Within r2SCAN+SOC, V2Zn3HgGa2 (Fmmm, No. 69) is found to have a computed band gap of 0.00 eV.
Within MS1, a neutral Cr-on-Li antisite (site 2 of 2) in Li5CrCl8 (Cmmm) (28-atom cell, from the pure elements) (remark: doubtful: it includes the strain energy of another functional's geometry) is found to have a formation energy of 3.12 eV.
Within DFT-HSE06, TlCrVI6 (P312, No. 149) is found to have a mean electron effective mass of 0.97 m_e.
Within r2SCAN+SOC, Nb4W3 (Cm, No. 8) is found to have a density of states within about 0.2 eV of the Fermi level of 0.749 states/eV per atom.